[r2SCAN] amorphous InGaZnO4 (cooled at 3 K/ps), Ga atom (bonded to 4 O; 3.54 Å from the defect) at an O vacancy (charge 0; the missing O was bonded to 1 In, 1 Ga and 2 Zn; nearest metals Ga at 1.6 Å, Zn at 1.9 Å, Zn at 2.5 Å, In at 2.5 Å and Ga at 3.5 Å) (remark: such values missed their lab check; a learned potential made the glass): quadrupole coupling C_Q of ⁷¹Ga = 11.8 MHz, field-gradient asymmetry η = 0.33